compound & case & functional & remark & Fermi level position above the GaAs VBM where the stable charge state changes between +2 and 0 [eV] & distance below the GaAs CBM of the Fermi level at which charge states +2 and 0 have equal formation energy [eV] & Fermi level above the amorphous Al2O3 VBM at which charge states +2 and 0 have equal formation energy [eV] & Ec − E(+2/0), amorphous Al2O3 [eV] \\
\hline
V_O near the Al2O3/GaAs(001) interface (As-terminated GaAs) & depth 4.0 Å into a-Al2O3 above interface 1, the upper GaAs(001) face with As termination, bonded to 3 Al & HSE06 & one site in one model; not converged with the cell's size; a lower structure may be missing; this method missed its lab check & 0.14 & 1.11 & 4.06 & 1.38 \\